Calculated properties

trigonal PtS2 (space group P-3m1), +1.6% (0001) biaxial strain, out-of-plane dimension fixed by GFN1-xTB (tight binding) => lowest zone-center optical phonon frequency (negative if imaginary) -122.3 cm⁻¹
InAlSb2 (space group P3m1), +1% biaxial strain in the (0001) plane by r²SCAN => strain energy 2.192 meV/atom, avg. in-plane stress (+ = tension) 1.064 GPa
rhombohedral ordered CdS0.25Se0.25Te0.5 (space group R3m), biaxial ε∥ = +3%, (0001) plane by GGA-PBE => unit cell dimension a 4.621 Å, lattice constant c 42.99 Å, density 5.112 g/cm^3, average nearest-neighbor distance 2.724 Å, shortest bond length from Te to its first coordination sphere 2.847 Å, longest center-to-vertex distance in the Te coordination polyhedron 2.861 Å
triclinic SnSi2 (space group P1), same cell size and shape as GeSi2 by GGA-PBEsol => average nearest-neighbor distance 2.344 Å, mean bond length between the Sn site and its 4 nearest neighbours 2.478 Å